- reaction H2* → 2 H* on Ni-terminated δ-Ni2Si(100) (axes b < a < c) precovered with 2.9 PF3 per nm², supercell area of 1.05 nm²: harmonic transition-state theory on RPBE//rev-vdW-DF2 log10 of the forward rate constant in s⁻¹ (200 °C) 9.4, log10 of the forward rate constant in s⁻¹ (300 °C) 10.1, log10 of the forward rate constant in s⁻¹ (400 °C) 10.6, log10 of the backward rate constant in s⁻¹ (300 °C, per site at unit coverages) 8.7, log10 of the reaction probability per collision from the gas (300 °C, if the layer doesn't block it) -2.8
- reaction Al(acac)(CH3)* → Al(CH3)* + acac* on Al/Cu-terminated θ-CuAl2(101), acac: acetylacetonate: harmonic transition-state theory on RPBE//rev-vdW-DF2 (remark: a much lower path may exist; DFT didn't follow the whole path) log10 of the forward rate constant in s⁻¹ (200 °C) 4.8, log10 of the forward rate constant in s⁻¹ (300 °C) 6.6, log10 of the forward rate constant in s⁻¹ (400 °C) 7.9, log10 of the backward rate constant in s⁻¹ (300 °C, per site at unit coverages) 5.6
- the reaction CCHCHCHCC* → CCHCHCHC* + C* on Si-terminated TiSi(210) (axes b < c < a): harmonic transition-state theory on RPBE//rev-vdW-DF2 log10 of the forward rate constant in s⁻¹ (200 °C) 0.4, log10 of the forward rate constant in s⁻¹ (300 °C) 2.7, log10 of the forward rate constant in s⁻¹ (400 °C) 4.2
- hfac (hexafluoroacetylacetonate) H-loss step Ir(hfac)(CO)₂* → Ir(CF₃C(O)CC(CF₃)O)(CO)₂* + H* on Ir(111) precovered with 5.0 O per nm², 1.61 nm² cell, hfac: hexafluoroacetylacetonate: harmonic transition-state theory on optB88-vdW//rev-vdW-DF2 (remark: the same calculation in rev-vdW-DF2 missed its lab check on clean surfaces' barriers; the barrier may be far too high, as the path may not begin at the reactant's lowest pose; may be too fast, as any rise to the separated fragments isn't counted) log10 of the forward rate constant in s⁻¹ (200 °C) -1.2, log10 of the forward rate constant in s⁻¹ (300 °C) 1.2, log10 of the forward rate constant in s⁻¹ (400 °C) 3.0, log10 of the reaction probability per collision from the gas (300 °C, if the layer doesn't block it) 0.0
- elementary step HCOOH* → COOH* + H* on CH₂CHCH₂-covered Ru(0001) with 2.9 preadsorbed CH₂CHCH₂ per nm², supercell area of 1.02 nm²: harmonic transition-state theory on r2SCAN+rVV10//rev-vdW-DF2 (remark: the same calculation in rev-vdW-DF2 missed its lab check on clean surfaces' barriers) log10 of the forward rate constant in s⁻¹ (200 °C) 12.4, log10 of the forward rate constant in s⁻¹ (300 °C) 12.5, log10 of the forward rate constant in s⁻¹ (400 °C) 12.5, log10 of the backward rate constant in s⁻¹ (300 °C, per site at unit coverages) 3.4
- reaction Al(N(CH3)2)3I* → Al(N(CH3)2)2I* + N(CH3)2* on Al/Cu-terminated η2-CuAl(001) (axes b < c < a): harmonic transition-state theory on rev-vdW-DF2 (remark: this method missed its lab check on barriers; DFT didn't follow the whole path) log10 of the forward rate constant in s⁻¹ (200 °C) 5.1, log10 of the forward rate constant in s⁻¹ (300 °C) 6.6, log10 of the forward rate constant in s⁻¹ (400 °C) 7.6, log10 of the backward rate constant in s⁻¹ (300 °C, per site at unit coverages) 2.8
- the reaction H2O2* + Cl* → OOH* + HCl* on Co(0001): harmonic transition-state theory on rev-vdW-DF2 (remark: this method missed its lab check on barriers; only an estimate, as no saddle converged; a reactant or product has no intact minimum) log10 of the forward rate constant in s⁻¹ (200 °C, per site at unit coverages) 1.9, log10 of the forward rate constant in s⁻¹ (300 °C, per site at unit coverages) 3.8, log10 of the forward rate constant in s⁻¹ (400 °C, per site at unit coverages) 5.1
- the reaction Si2Cl6* → SiCl2SiCl3* + Cl* on Si-terminated CoSi2(111) precovered with 1.3 iPr-amd per nm², 1.49 nm² cell, iPr-amd: N,N'-diisopropylacetamidinate: harmonic transition-state theory on r2SCAN+rVV10//rev-vdW-DF2 (remark: the same calculation in rev-vdW-DF2 missed its lab check on clean surfaces' barriers; may be too fast, as any rise to the separated fragments isn't counted) log10 of the forward rate constant in s⁻¹ (200 °C) 5.7, log10 of the forward rate constant in s⁻¹ (300 °C) 6.9, log10 of the forward rate constant in s⁻¹ (400 °C) 7.7, log10 of the reaction probability per collision from the gas (300 °C, if the layer doesn't block it) -5.7
- bond-breaking step that turns adsorbed CH₂C(CH)O into adsorbed CHC(CH)O plus hydrogen adatom on Al/Ru-terminated RuAl(110): harmonic transition-state theory on RPBE//rev-vdW-DF2 log10 of the forward rate constant in s⁻¹ (200 °C) 1.0, log10 of the forward rate constant in s⁻¹ (300 °C) 3.1, log10 of the forward rate constant in s⁻¹ (400 °C) 4.6, log10 of the backward rate constant in s⁻¹ (300 °C, per site at unit coverages) 3.5
- cleavage of Si₂H₆* to 2 SiH₃* on Ni/Si-terminated NiSi(111) at 8.6 CO nm⁻² precoverage, supercell area of 1.16 nm²: harmonic transition-state theory on rev-vdW-DF2 (remark: this method missed its lab check on clean surfaces' barriers; the surface itself rearranges; the saddle has no imaginary mode on a rigid slab; the layer rearranges into a higher form than its reference, and a lower one may exist; DFT didn't follow the whole path) log10 of the forward rate constant in s⁻¹ (200 °C) -10.8, log10 of the forward rate constant in s⁻¹ (300 °C) -7.2, log10 of the forward rate constant in s⁻¹ (400 °C) -4.6
- the reaction CH3O* → HCHO* + H* on Al-terminated NiAl(100): harmonic transition-state theory on rev-vdW-DF2 (remark: this method missed its lab check on barriers) log10 of the forward rate constant in s⁻¹ (200 °C) -0.1, log10 of the forward rate constant in s⁻¹ (300 °C) 2.1, log10 of the forward rate constant in s⁻¹ (400 °C) 3.7, log10 of the backward rate constant in s⁻¹ (300 °C, per site at unit coverages) 1.0
- reaction Hf(MeCp)N* → HfN* + (MeCp)* on Hf/N-terminated HfN(100): harmonic transition-state theory on RPBE//rev-vdW-DF2 (remark: DFT didn't follow the whole path) log10 of the forward rate constant in s⁻¹ (200 °C) -1.0, log10 of the forward rate constant in s⁻¹ (300 °C) 1.3, log10 of the forward rate constant in s⁻¹ (400 °C) 3.0, log10 of the backward rate constant in s⁻¹ (300 °C, per site at unit coverages) 7.7
- bond scission step c-[C(CH₃)CH₂CH₂CH₂CH₂]* → c-[C(CH₃)CH₂CH₂CH₂CH]* + H* on the Sc/Si termination of ScSi(010) (lattice constants c < a < b): harmonic transition-state theory on optB88-vdW//rev-vdW-DF2 (remark: the same calculation in rev-vdW-DF2 missed its lab check on barriers) log10 of the forward rate constant in s⁻¹ (200 °C) 6.5, log10 of the forward rate constant in s⁻¹ (300 °C) 7.7, log10 of the forward rate constant in s⁻¹ (400 °C) 8.5, log10 of the backward rate constant in s⁻¹ (300 °C, per site at unit coverages) 7.2
- WOCl₄* → WCl₄* + O* on the Si-terminated tetragonal WSi₂(112) surface with 4.8 CH₃/nm² preadsorbed, supercell area of 1.24 nm²: harmonic transition-state theory on RPBE//rev-vdW-DF2 (remark: includes a transfer of charge that depends on the cell, and is probably overstated; may be too fast, as any rise to the separated fragments isn't counted) log10 of the forward rate constant in s⁻¹ (200 °C) -13.3, log10 of the forward rate constant in s⁻¹ (300 °C) -8.9, log10 of the forward rate constant in s⁻¹ (400 °C) -5.8
- RhO(acac)* → RhO* + acac* on Rh(100), acac: acetylacetonate: harmonic transition-state theory on RPBE//rev-vdW-DF2 log10 of the forward rate constant in s⁻¹ (200 °C) 4.3, log10 of the forward rate constant in s⁻¹ (300 °C) 5.8, log10 of the forward rate constant in s⁻¹ (400 °C) 6.8, log10 of the backward rate constant in s⁻¹ (300 °C, per site at unit coverages) 7.1
- bond scission step RhF₄* → RhF₃* + F* on the Al/Rh-terminated (110) facet of RhAl at an initial coverage of 7.9 C* per nm², supercell area of 1.01 nm²: harmonic transition-state theory on r2SCAN+rVV10//rev-vdW-DF2 (remark: the same calculation in rev-vdW-DF2 missed its lab check on clean surfaces' barriers; the surface itself rearranges; the layer rearranges into a lower form than its reference; the layer has a lower arrangement that the search missed; counts from the reactant's rearranged layer; may include a further rebuilding of the surface; the layer is metastable; no saddle was found on the path; further bonds break past the saddle) log10 of the forward rate constant in s⁻¹ (200 °C) 13.0, log10 of the forward rate constant in s⁻¹ (300 °C) 13.1, log10 of the forward rate constant in s⁻¹ (400 °C) 13.1
- reaction Si₃H₈* → SiH₃SiH₂* + SiH₃* on Si-terminated tetragonal MoSi₂(112) precovered with 4.0 N(CH₃)₂ per nm², supercell area of 1.24 nm²: harmonic transition-state theory on optB88-vdW//rev-vdW-DF2 (remark: the same calculation in rev-vdW-DF2 missed its lab check on clean surfaces' barriers; only an estimate, as no saddle converged) log10 of the forward rate constant in s⁻¹ (200 °C) -6.7, log10 of the forward rate constant in s⁻¹ (300 °C) -3.6, log10 of the forward rate constant in s⁻¹ (400 °C) -1.3, log10 of the reaction probability per collision from the gas (300 °C, if the layer doesn't block it) -15.4
- the reaction NH3* + I* → NH2* + HI* on Mo(321) precovered with 6.3 I per nm², 1.11 nm² cell: harmonic transition-state theory on rev-vdW-DF2 (remark: this method missed its lab check on clean surfaces' barriers) log10 of the forward rate constant in s⁻¹ (200 °C, per site at unit coverages) -6.7, log10 of the forward rate constant in s⁻¹ (300 °C, per site at unit coverages) -3.4, log10 of the forward rate constant in s⁻¹ (400 °C, per site at unit coverages) -1.1
- decomposition of surface-bound CCHCHCHCHC to surface-bound CCHCHCHCC and hydrogen adatom on Pt(111): harmonic transition-state theory on r2SCAN+rVV10//rev-vdW-DF2 (remark: the same calculation in rev-vdW-DF2 missed its lab check on barriers) log10 of the forward rate constant in s⁻¹ (200 °C) 1.7, log10 of the forward rate constant in s⁻¹ (300 °C) 3.7, log10 of the forward rate constant in s⁻¹ (400 °C) 5.1, log10 of the backward rate constant in s⁻¹ (300 °C, per site at unit coverages) 4.1
- dissociation of adsorbed Al(C₂H₅)₃ into adsorbed Al(C₂H₅)₂ and C₂H₅ on the Al/Sc-terminated Al₃Sc(111) surface bearing 6.9 Cl atoms per nm², supercell area of 1.16 nm²: harmonic transition-state theory on RPBE//rev-vdW-DF2 (remark: the layer rearranges into a higher form than its reference, and a lower one may exist; may be too fast, as any rise to the separated fragments isn't counted; the reactant is unbound in this method, so this means little) log10 of the forward rate constant in s⁻¹ (200 °C) -5.9, log10 of the forward rate constant in s⁻¹ (300 °C) -3.1, log10 of the forward rate constant in s⁻¹ (400 °C) -1.1
- surface step Al(CH₃)₃I* + ZrI₃* → Al(CH₃)₂I* + Zr(CH₃)I₃* at the Al-terminated (110) facet of D0_23-type ZrAl₃: harmonic transition-state theory on rev-vdW-DF2 (remark: this method missed its lab check on barriers; an adsorbate has partly split; the saddle is only one stage's, and another may be higher; the barrier may be too low, as DFT didn't follow the whole path; DFT didn't follow the whole path) log10 of the forward rate constant in s⁻¹ (200 °C, per site at unit coverages) 7.3, log10 of the forward rate constant in s⁻¹ (300 °C, per site at unit coverages) 8.0, log10 of the forward rate constant in s⁻¹ (400 °C, per site at unit coverages) 8.4
- Si₂H₆* dissociating to SiH₃SiH₂* + H* on Co/Si-terminated CoSi(100) at 3.2 Me-amd/nm², 1.56 nm² cell, Me-amd: N,N'-dimethylacetamidinate: harmonic transition-state theory on optB88-vdW//rev-vdW-DF2 (remark: the same calculation in rev-vdW-DF2 missed its lab check on clean surfaces' barriers; it may split as it lands; the layer has a lower arrangement that the search missed) log10 of the forward rate constant in s⁻¹ (200 °C) 12.3, log10 of the forward rate constant in s⁻¹ (300 °C) 12.5, log10 of the forward rate constant in s⁻¹ (400 °C) 12.6
- dissociation step Mo(NH₃)(PF₃)₃(ad) → Mo(PF₃)₃(ad) + NH₃(ad) on β-Mo₂N(001) with mixed Mo/N termination: harmonic transition-state theory on optB88-vdW//rev-vdW-DF2 (remark: the same calculation in rev-vdW-DF2 missed its lab check on barriers) log10 of the forward rate constant in s⁻¹ (200 °C) 12.9, log10 of the forward rate constant in s⁻¹ (300 °C) 13.0, log10 of the forward rate constant in s⁻¹ (400 °C) 13.0
- reaction Ti(CH3)Cl3* → Ti(CH3)Cl2* + Cl* on Al-terminated γ-TiAl(110) precovered with 8.8 H per nm², supercell area of 1.37 nm²: harmonic transition-state theory on r2SCAN+rVV10//rev-vdW-DF2 (remark: the same calculation in rev-vdW-DF2 missed its lab check on clean surfaces' barriers; the energy of spin polarization is rev-vdW-DF2's; the slab's lower magnetic state isn't used; may be too fast, as any rise to the separated fragments isn't counted) log10 of the forward rate constant in s⁻¹ (200 °C) 6.1, log10 of the forward rate constant in s⁻¹ (300 °C) 7.3, log10 of the forward rate constant in s⁻¹ (400 °C) 8.2, log10 of the reaction probability per collision from the gas (300 °C, if the layer doesn't block it) 0.0